Calculated properties

PBE0@PBE predicts that hafnium orthosilicate(110) surface (F-43m) (5.8 Å slab) has an E_vac − E_CBM of 3.66 eV.